DFT results

Compound  Space group  System  Theory  Remark  Result  measured
Mg4Pt2Ag  R-3m  -2.4% biaxial strain parallel to (0001)  r²SCAN  -  V/N 17.5 Å³ per atom  -
Hf3NbN4  C2/c  -  r²SCAN  -  ρ 12.53 g/cc; mean nearest-neighbour distance 2.223 Å; a-axis lattice constant 6.417 Å; cell length b 12.59 Å; length of lattice vector c 5.497 Å; conventional-cell β 125.2 degrees  -
Ge2Te  Cmcm  -  r²SCAN+rVV10  doubtful  cell length b 20.36 Å  -
Sn5Pb3Si2  Imm2  -3% biaxial strain parallel to (010)  PBEsol  doubtful  E_strain 12.51 meV atom⁻¹  -
2H-ScCuO2  P63/mmc  +1.5% uniaxial strain along [0001]  GLLB-SC  -  calculated bandgap energy 4.18 eV  unstrained ScCuO2 (phase not stated): band gap = 3.5 eV
K4Na2PBi  P-6m2  -  HSE06  -  E_form -0.36 eV per atom  -
Pt4NiCu5  P4/mmm  +2% biaxial strain in the (001) plane  r²SCAN  doubtful  extinction coefficient at 589 nm 3.568  -
HfZrTi2O8  P422  -  LAK  doubtful: it includes the strain energy of another functional's geometry  E_form -3.59 eV per atom  -
indium(II) selenide  C2/m  -  HSE06+D3  -  hole effective mass (harmonic mean over directions) 0.397 m_e  InSe (γ, R3m): hole mass = 0.17 m_e (along c, photoluminescence)
LiScTaCoCu2Al3  Pm  +1.6% biaxial strain parallel to (001)  TASK  -  DOS within ~0.2 eV of E_F 0.599 states/eV per atom  -
Pd6AuCu2Sn3  Pmmm  -2.25% biaxial strain parallel to (010)  PBEsol  -  DOS within ~0.4 eV of E_F 0.444 states/eV per atom; E_strain 8.327 meV atom⁻¹; ⟨σ_∥⟩ (tension positive) -4.220 GPa  -
half-Heusler MgCuSb  F-43m  -1.5% biaxial strain parallel to (001)  LDA  -  DOS within ~0.2 eV of E_F 0.147 states/eV per atom; E_strain 3.206 meV atom⁻¹; ⟨σ_∥⟩ (tension positive) -1.892 GPa  -
Ru2RhAl4  R-3m  -  MACE-MPA-0 (machine-learned potential)  -  elastic constant C44 41.34 GPa; Voigt-Reuss-Hill Poisson ratio ν_VRH 0.322; polycrystalline P-wave velocity 6.161 km s⁻¹; S-wave velocity of the polycrystalline material 3.157 km s⁻¹; elastic Debye temperature θ_D 427.8 K  -
CdSn2Se3  I4/mmm  -  PBEsol  -  589 nm reflectivity 62.58 %; index of refraction n for 589 nm light 3.979; extinction coefficient at 589 nm 4.213; index of refraction n for 193 nm light 1.208; extinction coefficient at 193 nm 1.702  -
Li2NbVS4  P-6m2  -  HSE06  -  calculated direct band gap 0.771 eV  -
Ag2Ga3Sn  C2/m  -  r²SCAN  -  DOS within ~0.2 eV of E_F 0.344 states/eV per atom  -
Cu2HgSnTe4  Ama2  -  SevenNet-l3i5 (machine-learned potential)  -  V/N 31.0 Å³ per atom  -
scandium dioxide  Fm-3m  -  r²SCAN+rVV10  -  DOS within ~0.2 eV of E_F 1.053 states/eV per atom; ⟨v_F⟩ 2.730 10⁵ m/s; ΔE (vs. C2/m phase) 398.4 meV atom⁻¹  -
SnSSe  P2  -  r²SCAN+D3(BJ)  -  V/N 28.3 Å³ per atom  -
CuHfNS  R-3m  -  PBEsol  -  V/N 13.6 Å³ per atom  -
TiPd2Cu4  C2/m  -  PBEsol  -  DOS within ~0.2 eV of E_F 0.417 states/eV per atom  -
TaNb2Co8Al  R3m  uniaxial ε_[0001] = +1%, ε_⊥ = 0  PBEsol  -  mean nearest-neighbour distance 2.451 Å; d_min(Al–first shell) 2.725 Å; maximum first-shell Al–neighbour separation r_max 2.858 Å  -
BaZnIn  P-6m2  -  PET-OMAD-S (machine-learned potential)  -  lowest ω_opt(Γ) (< 0 if imaginary) 89.82 1/cm  -
C7H4BrNSe  P21  -  SevenNet-0+D3(BJ) (machine-learned potential)  -  V/N 12.5 Å³ per atom  -